Computed values

r2SCAN run on LiTa5O13 [Pc, monoclinic] finished: density = 8.37 g/cm³, energy above competing phases = 17 meV/atom, cohesive energy = 7.16 eV/atom